Calculated properties

Q: What does r2SCAN+rVV10 give for KMg<sub>5</sub>InO<sub>7</sub> (P2/m)?
A: The formation energy per atom is -2.65 eV per atom.